| Compound | Symmetry | Case | experiment | Method | Remark | Result |
|---|---|---|---|---|---|---|
| MnFe2Ni3 | C2/m | (100) surface, 14.9 Å film | - | DFT-LDA | - | electronic density of states near the Fermi level (within about 0.2 eV) 1.325 states/eV per atom; electron spin polarization in an energy window around EF -47.29 %; largest local magnetic moment (spin contribution) 3.122 Bohr magnetons |
| FeBi2SnO6 | P21/c | - | - | HSE06 hybrid DFT | - | minimum nearest-neighbour distance 2.065 angstrom |
| Y3O | R-3c | O-site F (FO), 1 in 8 | - | r2SCAN meta-GGA | - | energy of substitution 0.84 eV |
| AlCu11 | P-62m | Cu-site Pd (PdCu) (site 4 of 4), 1 in 33 | - | DFT (PBEsol) | doubtful | electronic density of states near the Fermi level (within about 0.4 eV) 0.304 states/eV per atom |
| V2SrO6 | C2/m | (0 1 0) surface plane, 5.4 Å film | - | r2SCAN meta-GGA | - | surface energy per unit area 0.61 J/m^2 |
| AlCuMg14 | P-6m2 | neutral Mg monovacancy (VMg) (next to 12 Mg), 48-atom cell | - | DFT (PBEsol) | - | electronic density of states near the Fermi level (within about 0.4 eV) 0.368 states/eV per atom |
| SnPd5Se2 | - | neutral antisite Sn on the Se sublattice (SnSe) in a sheet, 32-atom cell | - | DFT (PBEsol) | doubtful | workfunction 4.84 eV |
| CrMgP2O7 | C2 | - | - | HSE06 hybrid DFT | - | cell length a 6.661 angstrom; lattice parameter b 8.345 angstrom; c-axis lattice parameter 4.547 angstrom; lattice parameter β (conventional cell) 105.5 degrees |
| SiO2 | Cmc21 | O-site H (HO) (site 2 of 5), 1 in 16 | undoped SiO2 (amorphous, fused silica): band gap = 8.9 eV | HSE06 hybrid DFT | - | theoretical largest gap near EF 4.240 eV; theoretical energy of the lowest unoccupied state relative to the highest occupied state 2.231 eV; net spin magnetic moment per cell 1 Bohr magnetons; largest local magnetic moment (spin contribution) 0.098 Bohr magnetons |
| Hf2Ti3N4 | P-3m1 | O substituting for N (site 2 of 2), 1 in 16 | - | HSE06 hybrid DFT | - | electronic density of states near the Fermi level (within about 0.4 eV) 0.298 states/eV per atom |
| Ga3Sr2 | Cmcm | - | - | BLYP | doubtful: it includes the strain energy of another functional's geometry | ΔHf -0.56 eV per atom |
| Ga2CoTaZr5 | Ama2 | far pair | - | rMS-RPBEl | doubtful: it includes the strain energy of another functional's geometry | pair interaction energy (negative = attractive) 0.032 eV |
| Ni5Co6Ir | Cmmm | neutral Co monovacancy (VCo) (next to 4 Co, 1 Ir and 7 Ni), 36-atom cell | - | N12 | - | electronic density of states near the Fermi level (within about 0.4 eV) 1.317 states/eV per atom; electron spin polarization in an energy window around EF -52.32 %; net spin magnetic moment per cell 38.23 Bohr magnetons; largest local magnetic moment (spin contribution) 1.679 Bohr magnetons |
| Cu4Pt2La3 | C2/m | (0 0 1) surface plane, 8.0 Å film | - | DFT (PBEsol) | - | electronic density of states near the Fermi level (within about 0.2 eV) 0.680 states/eV per atom |
| RhIr2Sc4 | R-3m | - | - | PET-OMat-S (machine-learned potential) | - | ΔHf -0.92 eV per atom |
| orthorhombic VGdO3 | - | (1 0 0) surface plane, 5.6 Å film | - | HSE06 hybrid DFT | not the ground state | largest local magnetic moment (spin contribution) 6.946 Bohr magnetons |
| In3SbTe2 | P-3m1 | - | - | r2SCAN meta-GGA | - | electronic density of states near the Fermi level (within about 0.2 eV) 0.269 states/eV per atom |
| Ru3Nb | I4/mmm | Ru-site Ir (IrRu) (site 2 of 2), 1 in 24 | - | r2SCAN meta-GGA | - | cell length a 3.858 angstrom; c-axis lattice parameter 7.830 angstrom; mean distance between the dopant and its 12 nearest neighbours 2.747 angstrom; lattice volume change on a per-atom basis 0.090 % |
| Co4CrMn7Ge4 | P-43m | - | - | MS-PBEl | doubtful | electronic density of states near the Fermi level (within about 0.4 eV) 0.367 states/eV per atom; electron spin polarization in an energy window around EF 90.48 %; largest local magnetic moment (spin contribution) 2.990 Bohr magnetons |
| Hf3Se | Cmcm | Zr substituting for Hf (15-fold site), 1 in 18 | - | HSE06 hybrid DFT | - | energy of substitution -0.25 eV |
| Hg2SnSiAs4 | I-4 | (100) surface, 6.0 Å film | - | MACE-MPA-0+D3(BJ) (machine-learned potential) | - | surface energy per unit area 0.54 J/m^2 |
| Co21B6Ge2 | Fm-3m | Mn substituting for Co (next to 12 Co), 1 in 21 | - | PBEsol+DMFT | - | largest lasting magnetic moment of any d shell in the paramagnetic regime 1.699 Bohr magnetons; instantaneous d-shell moment (maximum over sites) 2.644 Bohr magnetons |
| CdHgZnSe3 | Cm | (010) surface, 6.3 Å film | - | HISS | - | theoretical Eg^dir 2.474 eV |
| PtIrRu4W2 | Amm2 | - | - | rev-vdW-DF2 | - | electronic density of states near the Fermi level (within about 0.4 eV) 0.585 states/eV per atom |